Computed values

According to r2SCAN-D4//ωB97X-D3(BJ), the H-loss channel forming GaBr$_{2}$⁻ in DEA to gaseous GaHBr$_{2}$ (remark: not checked against measurements) has a thermodynamic threshold energy at 0 K of 0.07 eV.
According to ωB97M-V//ωB97X-D3(BJ), the reaction WFCl(g) + e⁻ → WCl(g) + F⁻(g) (remark: not checked against measurements; includes a large, rough spin-orbit shift; a ground state's spin is unsure) has a thermodynamic threshold energy at 0 K of 2.90 eV.
According to r2SCAN-D4//ωB97X-D3(BJ), the gas-phase dissociative ionization e⁻ + OsMe2 → OsMe⁺ + CH3 + 2 e⁻ (remark: not checked against measurements) has a thermodynamic threshold energy at 0 K of 10.50 eV.
At the r2SCAN-D4//ωB97X-D3(BJ) level, the gas-phase dissociative ionization e⁻ + BMe2Br → BMeBr⁺ + CH3 + 2 e⁻ (remark: not checked against measurements) shows a thermodynamic threshold energy at 0 K of 10.85 eV.
According to PBE0-D3(BJ)//ωB97X-D3(BJ), the gas-phase dissociative electron attachment e⁻ + YCl2(OEt) → YCl2⁻ + OEt (remark: not checked against measurements; a structure keeps a stray imaginary mode) has a thermodynamic threshold energy at 0 K of 3.47 eV.
At the ωB97M-V//ωB97X-D3(BJ) level, the gas-phase dissociative ionization e⁻ + Fe(CO)3 → Fe(CO)2⁺ + CO + 2 e⁻ (remark: not checked against measurements; unsure, as CCSD(T) disagrees) shows a thermodynamic threshold energy at 0 K of 7.41 eV.
According to r2SCAN-D4//ωB97X-D3(BJ), the gas-phase dissociative ionization e⁻ + Rh(EtCp)(CO) → Rh(CO) + EtCp⁺ + 2 e⁻ (remark: not checked against measurements; a ground state's spin is unsure) has a thermodynamic threshold energy at 0 K of 10.82 eV.
At the B2GP-PLYP-D3(BJ)//ωB97X-D3(BJ) level, the reaction V(OH)$_{4}$(g) + e⁻ → V(OH)$_{3}$⁺(g) + OH⁻(g) + e⁻ (remark: not checked against measurements) shows a thermodynamic threshold energy at 0 K of 9.65 eV.
According to CCSD(T)//ωB97X-D3(BJ), the gas-phase ion-pair formation e⁻ + Hf(OEt) → Hf⁺ + OEt⁻ + e⁻ (remark: not checked against measurements; an atom's spin-orbit lowering may be too small) has a thermodynamic threshold energy at 0 K of 10.11 eV.
At the r2SCAN-D4//ωB97X-D3(BJ) level, the gas-phase dissociative ionization e⁻ + GaMe(NH2)2 → GaMe(NH2) + NH2⁺ + 2 e⁻ (remark: not checked against measurements) shows a thermodynamic threshold energy at 0 K of 14.73 eV.
According to B2GP-PLYP-D3(BJ)//ωB97X-D3(BJ), the gas-phase dissociative ionization e⁻ + SnH3Cl → SnH3 + Cl⁺ + 2 e⁻ (remark: not checked against measurements) has a thermodynamic threshold energy at 0 K of 16.81 eV.
According to PBE0-D3(BJ)//ωB97X-D3(BJ), dissociative electron capture by gaseous Al(SiH$_{3}$)$_{3}$ to form the Al(SiH$_{3}$)$_{2}$⁻ anion and neutral SiH$_{3}$ (remark: not checked against measurements) has a thermodynamic threshold energy at 0 K of 1.02 eV.
According to CCSD(T)//ωB97X-D3(BJ), the gas-phase dissociative ionization e⁻ + MnH → Mn + H⁺ + 2 e⁻ (remark: not checked against measurements; a ground state's spin is unsure) has a thermodynamic threshold energy at 0 K of 15.17 eV.
At the B2GP-PLYP-D3(BJ)//ωB97X-D3(BJ) level, the gas-phase dissociative ionization e⁻ + GeH3(OSiMe3) → GeH2(OSiMe3)⁺ + H + 2 e⁻ (remark: not checked against measurements) shows a thermodynamic threshold energy at 0 K of 10.42 eV.
According to r2SCAN-D4//ωB97X-D3(BJ), the gas-phase dissociative electron attachment e⁻ + SnEt3Cl → SnEt2Cl + C2H5⁻ (remark: not checked against measurements) has a thermodynamic threshold energy at 0 K of 2.84 eV.
According to B2GP-PLYP-D3(BJ)//ωB97X-D3(BJ), the gas-phase dissociative electron attachment e⁻ + Te(OEt)2 → Te(OEt) + OEt⁻ (remark: not checked against measurements) has a thermodynamic threshold energy at 0 K of 0.77 eV.
At the PBE0-D3(BJ)//ωB97X-D3(BJ) level, the gas-phase dissociative electron attachment e⁻ + GaMe2(NSi2H6) → GaMe2⁻ + NSi2H6 (remark: not checked against measurements) shows a thermodynamic threshold energy at 0 K of 3.27 eV.
According to r2SCAN-D4//ωB97X-D3(BJ), the gas-phase dissociative ionization e⁻ + InMe3(OMe2) → InMe2(OMe2) + CH3⁺ + 2 e⁻ (remark: not checked against measurements) has a thermodynamic threshold energy at 0 K of 12.67 eV.
According to r2SCAN-D4//ωB97X-D3(BJ), the gas-phase dissociative ionization e⁻ + Ta(O)H(OiPr)2 → TaH(OiPr)2 + O⁺ + 2 e⁻ (remark: not checked against measurements; a ground state's spin is unsure) has a thermodynamic threshold energy at 0 K of 22.22 eV.
According to CCSD(T)//ωB97X-D3(BJ), the gas-phase dissociative ionization e⁻ + CHF2I → CF2I⁺ + H + 2 e⁻ has a thermodynamic threshold energy at 0 K of 12.26 eV.
At the ωB97M-V//ωB97X-D3(BJ) level, the gas-phase dissociative ionization e⁻ + HNsBu2 → NsBu2⁺ (rearranged) + H + 2 e⁻ (parent molecule: di-sec-butylamine) shows a thermodynamic threshold energy at 0 K of 8.41 eV.
At the PBE0-D3(BJ)//ωB97X-D3(BJ) level, the gas-phase ion-pair formation e⁻ + Mo(EtCp)(CO)2 → Mo(CO)2⁺ + EtCp⁻ + e⁻ (remark: not checked against measurements) shows a thermodynamic threshold energy at 0 K of 9.78 eV.
According to PBE0-D3(BJ)//ωB97X-D3(BJ), the process e⁻ + Ru(OH)$_{2}$ → Ru(OH) + OH⁻ (dissociative attachment, gas phase) (remark: not checked against measurements) has a thermodynamic threshold energy at 0 K of 2.37 eV.
At the PBE0-D3(BJ)//ωB97X-D3(BJ) level, the gas-phase ion-pair formation e⁻ + HCOOMe → CH2OCHO⁺ + H⁻ + e⁻ (parent molecule: methyl formate) (remark: not checked against measurements) shows a thermodynamic threshold energy at 0 K of 11.46 eV.
According to B2GP-PLYP-D3(BJ)//ωB97X-D3(BJ), gas-phase SH⁺ formation via e⁻ + B(SH)$_{2}$ → B(SH) + SH⁺ + 2e⁻ (remark: not checked against measurements) has a thermodynamic threshold energy at 0 K of 13.80 eV.
According to B2GP-PLYP-D3(BJ)//ωB97X-D3(BJ), the gas-phase dissociative electron attachment e⁻ + SnO → Sn + O⁻ (remark: not checked against measurements; an atom's spin-orbit lowering may be too small) has a thermodynamic threshold energy at 0 K of 4.14 eV.
At the B2GP-PLYP-D3(BJ)//ωB97X-D3(BJ) level, the gas-phase dissociative ionization e⁻ + CoCp(CNMe) → Co(CNMe) + Cp⁺ + 2 e⁻ (CNMe: methyl isocyanide) (remark: not checked against measurements) shows a thermodynamic threshold energy at 0 K of 12.26 eV.
According to ωB97M-V//ωB97X-D3(BJ), the gas-phase ion-pair formation e⁻ + ReH3 → ReH2⁺ + H⁻ + e⁻ (remark: not checked against measurements; a ground state's spin is unsure) has a thermodynamic threshold energy at 0 K of 9.46 eV.
At the r2SCAN-D4//ωB97X-D3(BJ) level, the polar dissociation of an isolated FeBr$_{2}$(CO)$_{4}$ molecule to FeBr(CO)$_{4}$⁺ and Br⁻ by electron impact (remark: not checked against measurements; a ground state's spin is unsure) shows a thermodynamic threshold energy at 0 K of 6.95 eV.
According to ωB97M-V//ωB97X-D3(BJ), the reaction PdBr$_{2}$(g) + e⁻ → PdBr⁺(g) + Br(g) + 2e⁻ (remark: not checked against measurements; unsure, as CCSD(T) disagrees; includes a large, rough spin-orbit shift) has a thermodynamic threshold energy at 0 K of 10.83 eV.
According to ωB97M-V//ωB97X-D3(BJ), the gas-phase dissociative ionization e⁻ + CoO(OH)2 → CoO(OH)⁺ + OH + 2 e⁻ (remark: not checked against measurements; unsure, as CCSD(T) disagrees; a ground state's spin is unsure; spin-contaminated) has a thermodynamic threshold energy at 0 K of 12.51 eV.
At the ωB97M-V//ωB97X-D3(BJ) level, the gas-phase ion-pair formation e⁻ + ZnMe(OH) → Zn(OH)⁻ + CH3⁺ + e⁻ (remark: not checked against measurements) shows a thermodynamic threshold energy at 0 K of 11.44 eV.